First-principles data

SnOsPa [P-62m], 189Os Mössbauer spectrum by r²SCAN => mean isomer shift against a source of ¹⁸⁹Ir -0.79 mm/s
SnCs2S14 [P21/c] by r2SCAN with spin–orbit coupling => valence spin splitting 0.00 meV, valence spin splitting coefficient α 0.00 eV Å, conduction spin splitting 0.00 meV, conduction spin splitting coefficient α 0.00 eV Å
Pd3Ni2Ti [Cmmm] by r²SCAN => mean spins with what they induce (Ni) 0.45 μB
IrBaSi2 [C2221], 193Ir Mössbauer spectrum by r²SCAN => mean isomer shift against Ir metal 0.14 mm/s
HgAg2CeCl8 [P2/m] by r2SCAN+rVV10 shifted to the HSE06 gap => refractive index at long wavelengths 2.13, electronic permittivity 4.54, refractive index at 589 nm 2.61, birefringence at long wavelengths 0.152, birefringence at 589 nm 0.532, onset of direct absorption at 1 per μm 2.11 eV
BeCa2N2 [I4/mmm] by r²SCAN => quadrupole coupling size (Be) 2.12 MHz, highest NQR line (Be) 1.06 MHz, field gradient Vzz (N) -0.40 ×10²¹ V/m², field gradient's asymmetry (N) 0.00, quadrupole coupling size (N) 0.200 MHz, highest NQR line (N) 0.150 MHz
ordered LiNbSe0.5S1.5 [P3m1] by HSE => calculated least direct gap 1.54 eV, calculated band gap with spin-orbit coupling 1.08 eV
GaZnTa4C2 [P-6m2] by r²SCAN => shear modulus 115 GPa, Young's modulus 289 GPa, Poisson ratio 0.26, density 12.9 g/cm³, hydrostatic bulk modulus 201 GPa, universal anisotropy index 0.09